Computed values

1. bare m-HfO2(-111) surface, ligand transfer O* + GeF4 → O-GeF3* + F*, which hands F to a top Hf atom (originally bonded to 6 O), 1.31 nm² surface cell: r2SCAN+rVV10 length of the new F-Hf bond in the product 1.95 Å, length of the new Ge-O bond in the product 1.71 Å